Simulation summary

Crystal; Space group; Functional; Calculated Eg^dir [eV]
ScAlN2; R3m; TASK; 4.231